When Ca5MgTeS5 (space group Cm) is calculated with SG4 (remark: doubtful: it includes the strain energy of another functional's geometry), the mixing enthalpy with respect to C2/m Ca5MgS6 and C2/m Ca5MgTe6 is 36.14 meV/atom.
We ran SG4 on monoclinic Ca5MgTe5S (space group Cm, #8) (remark: doubtful: it includes the strain energy of another functional's geometry) and found that its mixing enthalpy with respect to C2/m Ca5MgS6 and C2/m Ca5MgTe6 is 30.97 meV/atom.